Simulation summary

Crystal, Space group, Case, Functional, ΔE_RPBE vs. competing-phase mixture [meV per atom]
tetragonal ScNi4Be8, "I4/mmm, #139", compare: mixture, RPBE against the same mixture, 31